{"formula": "amorphous oxide of In and Zn in the atomic ratio 5:1", "case": "O atom (bonded to 2 In and 1 Zn; 3.63 Å from the defect) at an O vacancy holding one H (charge +1; as H on metal; the missing O was bonded to 3 In; nearest metals In at 2.0 Å, In at 2.3 Å, In at 2.3 Å, Zn at 3.0 Å and In at 3.4 Å)", "xc": "r2SCAN", "remark": "not checked against measurements; a learned potential made the glass; without the cell's charged background, about 0.2 eV higher per unit of positive charge; with the core hole its sign may differ", "O 1s XPS binding energy shift (initial-state approximation) referenced to the mean of all O sites in the defect-free film [eV]": 0.25, "defect-induced initial-state shift in the O 1s binding energy of the same atom [eV]": -0.04}
{"formula": "amorphous oxide of Ga and Zn in the atomic ratio 2:1", "case": "O atom (bonded to 1 Ga and 2 Zn; 3.26 Å from the defect) at interstitial H (charge +1; as a hydroxyl; nearest metals Ga at 2.2 Å, Ga at 2.4 Å, Ga at 2.6 Å, Ga at 3.1 Å and Zn at 3.3 Å)", "xc": "r2SCAN", "remark": "not checked against measurements; a learned potential made the glass; without the cell's charged background, about 0.2 eV higher per unit of positive charge; with the core hole its sign may differ", "O 1s XPS binding energy shift (initial-state approximation) referenced to the mean of all O sites in the defect-free film [eV]": -0.82, "defect-induced initial-state shift in the O 1s binding energy of the same atom [eV]": -0.04}
{"formula": "amorphous oxide of In and Zn in the atomic ratio 2:1", "case": "O atom (bonded to 2 In and 1 Zn; 2.27 Å from the defect) at interstitial H (charge +1; as a hydroxyl; nearest metals In at 2.6 Å, In at 2.6 Å, In at 2.6 Å, In at 2.7 Å and Zn at 2.8 Å)", "xc": "r2SCAN", "remark": "not checked against measurements; a learned potential made the glass; includes a lasting rearrangement of the glass; without the cell's charged background, about 0.2 eV higher per unit of positive charge; with the core hole its sign may differ", "O 1s XPS binding energy shift (initial-state approximation) referenced to the mean of all O sites in the defect-free film [eV]": 0.23, "defect-induced initial-state shift in the O 1s binding energy of the same atom [eV]": 0.11}
{"formula": "amorphous mixed oxide of indium, gallium and zinc in the atomic proportions 2:3:1", "case": "O atom (bonded to 1 In, 1 Ga and 2 Zn; 3.72 Å from the defect) at an O vacancy holding one H (charge -1; as H on metal; the missing O was bonded to 1 In, 2 Ga and 1 Zn; nearest metals Ga at 1.6 Å, Ga at 1.8 Å, Zn at 2.5 Å, In at 2.8 Å and Ga at 3.3 Å)", "xc": "r2SCAN", "remark": "not checked against measurements; a learned potential made the glass; metals trap two of the electrons, and in HSE06 such forms are almost never as stable as charge +1; without the cell's charged background, about 0.2 eV higher per unit of positive charge; with the core hole its sign may differ", "O 1s XPS binding energy shift (initial-state approximation) referenced to the mean of all O sites in the defect-free film [eV]": 0.40, "defect-induced initial-state shift in the O 1s binding energy of the same atom [eV]": 0.20}